First-principles data

With optB88-vdW, we obtain for monoclinic SnAu2SbBi2 in Cm a N(E) within ~0.4 eV of EF of 0.365 states/eV per atom. With HSE06+D3(BJ), we obtain for S on the Te site (S_Te) (next to 1 Ti and 2 Zr) in monoclinic ordered Zr0.5Ti0.5Te2 in P2/m (1 in 16) a N(E) within ~0.4 eV of EF of 0.244 states/eV per atom. With r²SCAN+SOC, we obtain for a neutral Ir monovacancy (V_Ir) in monoclinic Zn5Ag2Ir in C2/m (32-atom cell) a N(E) within ~0.4 eV of EF of 0.280 states/eV per atom. Calculations on tetragonal Al5Mn3 in P4/mmm with DFT (r2SCAN) yield a N(E) within ~0.4 eV of EF of 0.528 states/eV per atom, a spin polarization near the Fermi level of -28.28 % and a highest spin moment of any atom of 2.677 Bohr magnetons. Calculations on Ge on the Al site (Ge_Al) in monoclinic Al2NiPtCo4 in C2/m (1 in 8) with hybrid DFT (HSE06) yield a N(E) within ~0.4 eV of EF of 0.247 states/eV per atom, a spin polarization near the Fermi level of 3.61 %, a net spin magnetisation per cell of 31.5 Bohr magnetons and a highest spin moment of any atom of 2.090 Bohr magnetons. Calculations on Ca on the Mg site (Ca_Mg) in orthorhombic ordered Mg0.5Zn1.5Ga in Immm (1 in 6) with HSE12 yield a N(E) within ~0.4 eV of EF of 0.202 states/eV per atom. Calculations on cubic CrFrN2 in Fd-3m with optB88-vdW yield a N(E) within ~0.4 eV of EF of 0.427 states/eV per atom. Calculations on neutral Pd on the Au site (Pd_Au) (8-fold site) in hexagonal Au4PdSr in P-6m2 (36-atom cell) with HISS (remark: doubtful) yield a N(E) within ~0.4 eV of EF of 0.182 states/eV per atom. Calculations on monoclinic In5S7 in C2/m with MS1 yield a N(E) within ~0.4 eV of EF of 0.142 states/eV per atom. With SCAN+rVV10, we obtain for W on the Ta site (W_Ta) (site 1 of 3) in rhombohedral Ta5Hf2C7 in R-3m (20% W) a N(E) within ~0.4 eV of EF of 0.274 states/eV per atom. Calculations on tetragonal NdCeMg4Si4 in I4/mmm with DFT (PBEsol) (remark: doubtful: the average over energy may be far from the value at the Fermi level itself, and can even change the other way) yield a N(E) within ~0.4 eV of EF of 1.605 states/eV per atom. Calculations on Al on the Ge site (Al_Ge) in rhombohedral Ni2FeGeO6 in R3 (1 in 4) with DFT (PBEsol) yield a N(E) within ~0.4 eV of EF of 0.411 states/eV per atom, a spin polarization near the Fermi level of -27.90 %, a net spin magnetisation per cell of 24.95 Bohr magnetons and a highest spin moment of any atom of 3.699 Bohr magnetons. Calculations on a neutral Ni-on-Ca antisite in CaNiSi3 in I4mm (25-atom cell) with r²SCAN+rVV10 yield a N(E) within ~0.4 eV of EF of 0.319 states/eV per atom. With DFT (PBEsol), we obtain for a neutral V vacancy (6-fold site) in MgV4O10 in P-1 (30-atom cell) a N(E) within ~0.4 eV of EF of 0.016 states/eV per atom, a net spin magnetisation per cell of 1 Bohr magnetons and a highest spin moment of any atom of 0.428 Bohr magnetons. Calculations on TiCu5 in F-43m with r²SCAN+rVV10 yield a N(E) within ~0.4 eV of EF of 0.557 states/eV per atom. Calculations on cubic InCu6O8 in Fm-3m with DFT (PBEsol) yield a N(E) within ~0.4 eV of EF of 0.451 states/eV per atom, a Hill shear modulus of 40.63 GPa, a Young's modulus E in the Hill approximation of 111.7 GPa, a stiffness matrix element C11 of 202.4 GPa, a stiffness matrix element C12 of 121.8 GPa and a stiffness matrix element C44 of 40.83 GPa.